{"formula": "SnSe2", "sg": "R-3m", "case": "P = 3 GPa", "experiment": "SnSe2 (P-3m1) at ambient pressure: band gap = 1.02 eV", "xc": "TPSS", "calculated VBM–CBM gap [eV]": 0.00}
{"formula": "Ni2LaBaSb2", "sg": "P-3m1", "xc": "r²SCAN", "calculated VBM–CBM gap [eV]": 0.00}
{"formula": "Al2ZnTi", "sg": "I4/mmm", "xc": "HSE06", "calculated VBM–CBM gap [eV]": 0.00}
{"formula": "GaAu2BaGe", "sg": "I-4m2", "case": "(110) in-plane biaxial strain of -2.25%, no out-of-plane cell relaxation", "xc": "rev-vdW-DF2", "calculated VBM–CBM gap [eV]": 0.00}